Simulation summary

According to a collision-limit estimate on r2SCAN-D4//PBE0-D3(BJ), the gas-phase reaction Bi(hmds)3 → Bi(hmds)2 + hmds (hmds: bis(trimethylsilyl)amido) (remark: not checked against measurements) has a log₁₀ of the upper-bound high-pressure-limit rate coefficient in s⁻¹ at 200 °C of 1.4, a log₁₀ of the upper-bound high-pressure-limit rate coefficient in s⁻¹ at 300 °C of 5.3 and a log₁₀ of the upper-bound high-pressure-limit rate coefficient in s⁻¹ at 400 °C of 8.1. According to a collision-limit estimate on PBE0-D3(BJ), the gas-phase reaction LaCp2(iPr) → LaCp2 + iPr (remark: not checked against measurements) has a log₁₀ of the upper-bound high-pressure-limit rate coefficient in s⁻¹ at 200 °C of -4.7, a log₁₀ of the upper-bound high-pressure-limit rate coefficient in s⁻¹ at 300 °C of -0.5 and a log₁₀ of the upper-bound high-pressure-limit rate coefficient in s⁻¹ at 400 °C of 2.5. At the a collision-limit estimate on CCSD(T)//PBE0-D3(BJ) level, the gas-phase reaction MoI2 → MoI + I (remark: not checked against measurements) shows a log₁₀ of the upper-bound high-pressure-limit rate coefficient in s⁻¹ at 200 °C of -12.1, a log₁₀ of the upper-bound high-pressure-limit rate coefficient in s⁻¹ at 300 °C of -7.3 and a log₁₀ of the upper-bound high-pressure-limit rate coefficient in s⁻¹ at 400 °C of -4.0. According to a collision-limit estimate on ωB97M(2)//PBE0-D3(BJ), the gas-phase reaction GaCl2(iPr-amd) → GaCl2 + iPr-amd (iPr-amd: N,N'-diisopropylacetamidinato) (remark: not checked against measurements) has a log₁₀ of the upper-bound high-pressure-limit rate coefficient in s⁻¹ at 200 °C of -26.7, a log₁₀ of the upper-bound high-pressure-limit rate coefficient in s⁻¹ at 300 °C of -18.4 and a log₁₀ of the upper-bound high-pressure-limit rate coefficient in s⁻¹ at 400 °C of -12.6.